crystal  space group  theory  result
Y<sub>6</sub>Ir<sub>5</sub>Cu  Immm  r2SCAN meta-GGA  interband imaginary permittivity ε″ at 3 eV 8.6; interband imaginary permittivity ε″ at 5 eV 12
YMg<sub>2</sub>Au  F-43m  r2SCAN meta-GGA  interband imaginary permittivity ε″ at 0.5 eV 30; interband imaginary permittivity ε″ at 0.75 eV 42; interband imaginary permittivity ε″ at 1 eV 40; interband imaginary permittivity ε″ at 1.25 eV 31; interband imaginary permittivity ε″ at 1.5 eV 26; interband imaginary permittivity ε″ at 2 eV 8.6
Mn3FeN4  I-42m  r2SCAN meta-GGA  interband imaginary permittivity ε″ at 0.5 eV 42; interband imaginary permittivity ε″ at 0.75 eV 34; interband imaginary permittivity ε″ at 1 eV 32; interband imaginary permittivity ε″ at 1.25 eV 24; interband imaginary permittivity ε″ at 1.5 eV 15; interband imaginary permittivity ε″ at 2 eV 13
Ta<sub>2</sub>Ru<sub>3</sub>In  P4/mmm  r2SCAN meta-GGA  interband imaginary permittivity ε″ at 0.5 eV 35; interband imaginary permittivity ε″ at 0.75 eV 21; interband imaginary permittivity ε″ at 1 eV 15; interband imaginary permittivity ε″ at 1.25 eV 17; interband imaginary permittivity ε″ at 1.5 eV 21; interband imaginary permittivity ε″ at 2 eV 23